{"formula": "Na2TiTeO6", "sg": "R3", "case": "-2.4% biaxial strain in the (0001) plane", "xc": "DFT-r2SCAN", "frequency of the lowest Γ-point optical mode (negative values denote imaginary frequencies) [1/cm]": 164.3}
{"formula": "trigonal PdAu2InSb", "sg": "No. 156", "case": "on the lattice of PdNi2InSb", "xc": "DFT-HSE06", "frequency of the lowest Γ-point optical mode (negative values denote imaginary frequencies) [1/cm]": 100.1}
{"formula": "bixbyite-type Al2O3", "xc": "DFT-r2SCAN", "frequency of the lowest Γ-point optical mode (negative values denote imaginary frequencies) [1/cm]": 246.6, "mean high-frequency relative permittivity": 3.037, "directionally averaged long-wavelength refractive index": 1.743, "signed birefringence (n_ε − n_ω)": 0.000, "measured": "Al2O3 (corundum, R-3c): size of the birefringence 0.008 (single crystal, visible); Al2O3 (phase not stated): electronic permittivity 3.1; Al2O3 (sapphire, R-3c): refractive index 1.76 (visible)"}
{"formula": "tetragonal Co2IrAl3", "sg": "No. 123", "xc": "MACE-MPA-0 (machine-learned potential)", "frequency of the lowest Γ-point optical mode (negative values denote imaginary frequencies) [1/cm]": 112.5}
{"formula": "NaAgAl2S4", "sg": "I-4", "case": "+2% biaxial strain in the (001) plane, other dimensions held", "xc": "DFT-HSE06", "frequency of the lowest Γ-point optical mode (negative values denote imaginary frequencies) [1/cm]": 57.71}
{"formula": "rhombohedral Hf2W3Mn", "sg": "No. 166", "case": "on the lattice of Hf2Cr3Mn", "xc": "MACE-MPA-0 (machine-learned potential)", "frequency of the lowest Γ-point optical mode (negative values denote imaginary frequencies) [1/cm]": 90.32}
{"formula": "tetragonal TaPd", "sg": "No. 123", "xc": "DFT-HSE06", "frequency of the lowest Γ-point optical mode (negative values denote imaginary frequencies) [1/cm]": 124.4}
{"formula": "beta1-Cu3Al", "sg": "No. 225", "case": "+2% biaxial strain in the (111) plane, other dimensions held", "xc": "DFT (LDA)", "frequency of the lowest Γ-point optical mode (negative values denote imaginary frequencies) [1/cm]": 168.3}